Within r2SCAN+DMFT at 600 K with a fixed double counting, paramagnetic, tetragonal Sc3MgCo2 (P4/mmm, no. 123) (double counting: fixed, kelvin: 600) is found to have a paramagnet's gap by DMFT of 0.0 eV.